Simulation summary

formula	space group	system	method	remark	result
TaI5* → TaI4* + I* on Al-terminated Al3Ta(110) with 17.2 Al/nm² preadsorbed	-	1.4 nm² of surface per periodic cell	harmonic transition-state theory on RPBE//rev-vdW-DF2	the surface itself rearranges; may be too fast, as any rise to the separated fragments isn't counted	log10(k1/s⁻¹), forward step, T = 200 °C 11.0; log10(k1/s⁻¹), forward step, T = 300 °C 11.2; log10(k1/s⁻¹), forward step, T = 400 °C 11.4
Al2MgO4 spinel	-	Pd at an interstitial site, at the chemical-potential limit giving the lowest formation energy, Δμ(Pd) = 0 eV (elemental reference)	r²SCAN with HSE06 band edges	a lower state may be missing; the guest may have taken a host atom's site; an unsure finite-size correction; not checked against measurements	formation energy at the VBM for charge state +4 -2.66 eV
bare Ta(110) surface	-	Cl atom (bonded to 4 Ta of the surface) of reacted WCl5 (split into ClW (on Ta) and 4 × Cl (on Ta)), at a coverage of 0.81/nm²	r²SCAN on r²SCAN+rVV10 geometries	other products may be lower	Bader effective charge of chlorine in the ground state -0.71 e; Bader atomic charge q(Cl) in the core-hole final state, hole charge counted -0.16 e; change in adsorbate Bader electron population from the ground state to the core-hole state (overestimates electron transfer) 0.49
V_O near the a-Al2O3/1L-MoS2 interface	-	z = 4.4 Å into a-Al2O3 (z = 0 at interface 1), bonding neighbors: 3 Al	HSE06+D3(BJ)	one site in one model; shallow levels aren't counted; includes a wider rearrangement of the stack; a lower structure may be missing	q (stable for all EF in the 1L-MoS2 gap) 2 e
C	Fd-3m	N on C's site next to S on C's site, charge 0, spin 1/2, about Cs symmetry, nucleus: C with 3 C at 1.50 to 1.54 Å and 1 S at 1.68 Å, 1.68 Å from the atom with the most spin, mean of 2 alike	DD-PBE0 on HSE06 geometries	this charge is never the stable one	isotropic ¹³C hyperfine coupling constant 58.8 MHz; dipolar part of the ¹³C hyperfine interaction, (A∥ − A_iso)/2 3.22 MHz; integrated spin magnetization in the atom's Voronoi volume 0.042 electrons
V_O near the interface of m-ZrO2 (001) over amorphous SiO2	-	d = 0.6 Å from interface 2 into a-SiO2, first shell 1 Si / 1 Zr	HISS	one site in one model; not converged with the cell's size; the same calculation in HSE06 missed its lab check	U_eff (q = +1) -0.89 eV
clean amorphous InGaZnO4 after addition of HCl at 12.0 nm⁻²	-	recoil ejection of Ga(OH2) from the surface, Ga(OH2) launched outward along the surface normal with 20.41 eV, all its atoms at one velocity, 4 Ga-O surface bonds, Ga 6.90 Å below the highest atom, 1.16 nm² cell at 0 K, single run, the outgoing fragment being the kicked atoms with any ligands still hanging on, minus any that broke away	r²SCAN molecular dynamics	may be off, as the trajectory didn't conserve energy well; a learned potential made the glass	vertical rise of the escaping fragment at 8 fs 0.53 angstrom; vertical rise of the escaping fragment at 16.69 fs 1.04 angstrom; vertical rise of the escaping fragment at 25.59 fs 1.50 angstrom; vertical rise of the escaping fragment at 36.77 fs 2.00 angstrom; vertical rise of the escaping fragment at 50.63 fs 2.55 angstrom; vertical rise of the escaping fragment at 63.56 fs 3.01 angstrom
one Br atom on free-standing graphene with a four-atom hole (one C and its three neighbours)	-	-	transition-state theory on rev-vdW-DF2 on r²SCAN+rVV10 geometries	not checked against measurements; bonds of the sheet break open; rough, by a factor of ten or more; no tunnelling	log₁₀(k/s⁻¹) for through-sheet barrier crossing from the landing site at 25 °C -9.4; log₁₀(k/s⁻¹) for through-sheet barrier crossing from the landing site at 400 °C 2.3
gaseous GaMe2(OAc)	-	name: (acetato)dimethylgallium	CCSD(T)//ωB97X-D3(BJ)	not checked against measurements; the ion is at best metastable	adiabatic electron affinity including structural rearrangement of the anion -0.16 eV; vertical detachment energy of the isomerized anion 1.75 eV
chlorine-passivated Si0.5Ge0.5(100)-2×1 surface (one Cl on each dimer atom)	-	surface Si atom (bonded to 3 Ge, and to F of the adsorbate; 3.3 Å below the adsorbate-free surface's top heavy atom) beside reacted ClF3 (split into Cl (on Si) and 3 × F (on Si)), at a coverage of 0.82/nm²	r²SCAN on r²SCAN+rVV10 geometries	one random arrangement of the alloy; other products may be lower	Bader effective charge of silicon in the ground state 1.14 e; Bader atomic charge q(Si) in the core-hole final state, hole charge counted 0.40 e
amorphous In-Zn oxide (In:Zn = 1:1)	-	In atom (with a share of the trapped electrons; neighbours O at 2.14, 2.15 and 2.21 Å; nearest metal Zn at 2.75 Å; 3.14 Å from the defect) at interstitial H (charge -1; as a hydroxyl; nearest metals Zn at 2.5 Å, Zn at 2.7 Å, In at 2.8 Å, In at 2.8 Å and In at 3.0 Å)	LAK ΔSCF on r²SCAN geometries	not checked against measurements; a learned potential made the glass; it may ionize in a larger cell; metals trap two of the electrons, and in HSE06 such forms are almost never as stable as charge +1; without the cell's charged background, about 0.2 eV higher per unit of positive charge	core-electron binding energy shift ΔCEBE of In 3d from the In mean in the defect-free film -0.12 eV
P6₃mc phase of ZnO with 1.39% of its zinc atoms replaced by lead (5.9×10²⁰ cm⁻³)	-	periodic dopants in charge state q = 0, undoped lattice parameters from r2SCAN, w/o SOC	TASK on r²SCAN geometries	not checked against measurements; other states lie between the host-like edges	computed doping-induced band gap change between the host-like band edges 0.201 eV
bare m-WO3(001) surface	-	ordered monolayer of the carboxylic acid C12H25NO2 (R-COOH → RCOO* + H*, R = 11-aminoundecyl, H* on a surface anion), 1-molecule cell, 1.84 molecules/nm²	r²SCAN+rVV10 on rev-vdW-DF2 geometries	this kind of calculation missed its lab check; such changes were mostly too negative; protons moved, so the layer isn't quite the equation's product	ΔWF upon coating (vacuum-level offset, band bending not included) -0.94 eV
tetragonal Al2Cu	#140	random distribution of Pt on the Cu sublattice, 2.9 defects per 100 lattice sites, i.e. 9% of the Cu sublattice	GGA-PBEsol	-	shortest Pt–Pt distance 2.66 angstrom; minimum interatomic distance r_min for Pt-Cu pairs 2.45 angstrom; minimum interatomic distance r_min for Pt-Al pairs 2.55 angstrom; shortest Cu–Cu distance 2.31 angstrom; minimum interatomic distance r_min for Cu-Al pairs 2.52 angstrom; shortest Al–Al distance 2.68 angstrom
H elimination from adsorbed Ir(hfac)(CO)2, Ir(hfac)(CO)2* → Ir(CF3C(O)CC(CF3)O)(CO)2* + H*, on Ir(211) at an Si precoverage of 2.2 nm⁻²	-	1.82 nm² cell, hfac: hexafluoroacetylacetonate	r²SCAN+rVV10//rev-vdW-DF2	the same calculation in rev-vdW-DF2 missed its lab check on clean surfaces' barriers; it binds differently on the clean surface	ΔETS relative to the clean surface (gas-phase reference for both) -0.14 eV
H-terminated Si(110) (one H per surface Si atom)	-	etch step (*Si)(*SiH)2Si• + CCl4(g) → (*Si)(*SiH)2SiCl + CCl3(g) (the dangling bond taking Cl from CCl4), computational cell spanning 1.25 nm² in the surface plane	r²SCAN+rVV10	-	change in supercell dipole along the outward surface normal, from the pre-reaction surface to the post-reaction surface free of gaseous products -0.10 e Å
near-interface As vacancy at Al2O3 on cation-terminated In0.5Ga0.5As(001)	-	2.0 Å into the In0.5Ga0.5As from interface 1, the upper cation-terminated (001) face of In0.5Ga0.5As against Al2O3, site bonded to 2 Ga + 2 In	HSE06	one site in one model	integrated spin density in charge state +1 0.00 Bohr magnetons; minimum Ga-In distance across the vacancy (q = +1) 2.85 angstrom
OH-terminated α-cristobalite SiO2(101) with 4.9 single Si-OH groups per nm²	-	band of the Ta-O stretch of OH bonded to Ta (one mode per cell) at the reacting site after the step Ta-O-H* + HfCl4 → Ta-O-HfCl3* + HCl (earlier: TaCl5 binds at O-H and loses Cl as HCl, then H2O replaces the grafted group's Cl with OH, releasing HCl (four times)), cell covering 1.6 square nanometres	r²SCAN+rVV10	such values missed their lab check in r2SCAN+rVV10; the product may have lower forms; less sure, as it couples to atoms that were held	harmonic frequency 760 1/cm
orthorhombic Ta3N5	#63	Ir substituting for Ta, occupying 8f with 6 N neighbours at an average 2.09 Å	HSE06	spin-orbit coupling matters here, and is left out; less sure for a partly filled d or f shell; a charge may not be stable; an unsure finite-size correction	transition level ε(+6/+5) measured from the VBM 0.11 eV; transition level ε(+6/+5) measured down from the CBM 2.16 eV
β-Si3N4(0001) with 6.0 NH2 and 6.0 NH per nm² after 6.0 NH2 per nm² were exchanged for F	-	one impact of a neutral 25 eV Ar atom, normal impact, in-plane distance from the aim point 0.14 Å for H (height 0.7 Å) and 0.53 Å for N (depth 0.2 Å), sample at 0 K, depths referenced to the topmost host atom, negative outward	r²SCAN molecular dynamics	one trajectory, not a mean	depth coordinate of the projectile at time 1.2 fs -3.64 angstrom; depth coordinate of the projectile at time 7.1 fs -2.99 angstrom; depth coordinate of the projectile at time 13 fs -2.35 angstrom; depth coordinate of the projectile at time 20 fs -1.64 angstrom; depth coordinate of the projectile at time 27.8 fs -1.04 angstrom; depth coordinate of the projectile at time 28.5 fs -1.00 angstrom
hydroxylated monoclinic HfO2(001), with 7.6 bridging OH per nm²	-	Zn atom (in C2H5Zn; bonded to C, and to 3 O of the surface) of the adsorbed product of the step O-H* + ZnEt2 → O-ZnEt* + C2H6, coverage 0.95 per nm²	r²SCAN+rVV10	the product may have lower forms	d(Zn–C) 1.95 angstrom; distance from Zn to the nearest surface O atom 2.01 angstrom; largest Zn(adsorbate)–O(surface) bond distance 2.08 angstrom; height above the topmost non-hydrogen atom of the adsorbate-free surface 0.9 angstrom
a-InGaO (In:Ga = 2:1)	-	In atom (neighbours O at 2.08, 2.13, 2.16 and 2.20 Å; H at 1.99 Å; nearest metal Ga at 3.04 Å; 1.99 Å from the defect) at an O vacancy holding one H (charge +1; as H on metal; the missing O was bonded to 4 In; nearest metals In at 2.1 Å, In at 2.1 Å, In at 2.4 Å, In at 2.5 Å and Ga at 3.4 Å)	r²SCAN	such values missed their lab check, which had only other elements; a learned potential made the glass	¹¹⁵In quadrupole coupling C_Q (eQV_zz/h) -254 MHz; quadrupole asymmetry parameter η 0.20
the gas-phase ligand exchange IrHF5 + AlH3 → IrH2F4 + AlH2F	-	-	r²SCAN-D4//ωB97X-D3(BJ)	not checked against measurements; strong spin-orbit coupling is left out	H(TS) − H(separated reactants) at 298 K, quartet path, step 1 of 2 -245.8 kJ/mol
clean silver (111) surface	-	ordered monolayer of the thiol C11H24OS (R-SH → RS* + ½ H2, R = 11-hydroxyundecyl), 2-molecule cell, 5.56 molecules/nm²	BEEF-vdW on rev-vdW-DF2 geometries	not checked against measurements	work function of the surface without the monolayer 4.65 eV